cubic carbon (C) (Fd3̄m), vacancy complexed with N at a substitutional site (V_C–N_C), in its lowest form at each charge
functional: HSE06 hybrid DFT
relaxation volume in charge state -1 with the Fermi level at the valence band maximum: -0.1 Å³
relaxation volume ΔV_rel of the -1 charge state, Fermi energy at the conduction band edge: -0.9 Å³
∂E^f/∂ε_biax, (001) plane, tensile ε > 0, q = -1, EF = VBM: 3 meV/%
minimum ∂E_form/∂ε over orientations, uniaxial tension along [110] with lateral relaxation, charge state -1, Fermi level at Ev: -41 meV/%
max ∂E_form/∂ε for [110] uniaxial stress, tension positive, maximum taken over orientations, charge state q = -1, εF = VBM: 44 meV/%

wz-AlN:Sr,Sn with 8.33% Sr and 8.33% Sn as percentages of all cation sites, stress-free, one quasi-random Al40Sr4Sn4N48 cell
functional: DFT (PBEsol)
ε11^S (static, ⊥ c): 9.51
static dielectric constant parallel to c at constant strain, ε∥^S: 11.73